Formula, System, Theory, Remark, O 1s XPS binding energy shift (initial-state approximation) referenced to the mean of all O sites in the defect-free film [eV], Initial-state O 1s core-level binding energy shift relative to the same atom in the defect-free structure [eV]
a-InGaZnO₄, "O atom (bonded to 3 In and 1 Ga; 3.30 Å from the defect) at interstitial H (charge +1; as a hydroxyl; nearest metals In at 2.5 Å, In at 2.7 Å, Ga at 2.7 Å, Ga at 2.9 Å and In at 3.1 Å)", DFT (r2SCAN), "not checked against measurements; a learned potential made the glass; without the cell's charged background, about 0.2 eV higher per unit of positive charge; with the core hole its sign may differ", -0.02, 0.09